First-principles data

Bi$_{2}$O$_{2}$S (space group Pnnm), Zr replacing Bi by the study of a defect in HSE06 (with r2SCAN's lattice and size correction) => deepest defect level from the nearest band edge (HSE06) 0.41 eV
monoclinic Y$_{2}$MoO$_{6}$, Nb replacing Y by the study of a defect in HSE06 (with r2SCAN's lattice and size correction) => deepest defect level from the nearest band edge (HSE06) 0.83 eV
Lu$_{3}$Ga$_{5}$O$_{12}$ garnet, Hf replacing Ga by a hydrogen-like model (on r2SCAN's band mass) (remark: a hydrogen-like estimate) => deepest defect level from the nearest band edge (HSE06) 0.03 eV, hafnium donor binding energy below the conduction band edge with the HSE06 hybrid functional 0.03 eV
Bi2SnS4 (space group R-3m), As on Bi's site by the study of a defect in HSE06 (with r2SCAN+rVV10's lattice and size correction) => deepest defect level from the nearest band edge (HSE06) 0.42 eV
Bi$_{4}$GeS$_{7}$ (space group P$\bar{3}$m1), Ti replacing Ge by the study of a defect in HSE06 (with r2SCAN+rVV10's lattice and size correction) => deepest defect level from the nearest band edge (HSE06) 0.48 eV
Na$_{6}$Cd$_{7}$S$_{10}$ (space group Cm), In replacing Cd by a hydrogen-like model (on r2SCAN+rVV10's band mass) (remark: a hydrogen-like estimate) => deepest defect level from the nearest band edge (HSE06) 0.03 eV, impurity donor depth below the bottom of the conduction band with the HSE06 hybrid functional 0.03 eV
scheelite-type ScVO4 (space group I41/a), interstitial H by the study of a defect in HSE06 (with r2SCAN's lattice and size correction) => deepest defect level from the nearest band edge (HSE06) 1.71 eV, depth of the hydrogen interstitial donor level below the conduction band edge, from HSE06 1.71 eV, HSE06 defect formation energy of interstitial hydrogen in the +1 charge state (Fermi level at the VBM, H$_{2}$ gas reservoir) -1.92 eV
CuGaSeS (space group I2$_{1}$2$_{1}$2$_{1}$), Zr replacing Ga by the study of a defect in HSE06 (with r2SCAN's lattice and size correction) => deepest defect level from the nearest band edge (HSE06) 0.53 eV, zirconium donor binding energy below the conduction band edge with the HSE06 hybrid functional 0.53 eV
Ga$_{2}$MoO$_{6}$ (space group P4$_{2}$/mnm), H interstitial defect by the study of a defect in HSE06 (with r2SCAN's lattice and size correction) => deepest defect level from the nearest band edge (HSE06) 0.19 eV, depth of the hydrogen interstitial donor level below the conduction band edge, from HSE06 0.19 eV, HSE06 defect formation energy of interstitial hydrogen in the +1 charge state (Fermi level at the VBM, H$_{2}$ gas reservoir) -2.34 eV
PbS (space group Cmcm), In interstitial defect by the study of a defect in HSE06 (with r2SCAN+rVV10's lattice and size correction) => deepest defect level from the nearest band edge (HSE06) 0.57 eV